First-principles data

Task: estimate the hybrid DFT (HSE06) result for the sodium-sodium pair (NaMg–NaMg) in B1 MgO (in its lowest form at each charge) (remark: not checked against measurements).
Answer: transition level above valence band (0/-1) 0.55 eV, pressure coefficient of the transition level's height above the valence band (0/-1) -1 meV/GPa and pressure coefficient of the transition level's depth below the conduction band (0/-1) 66 meV/GPa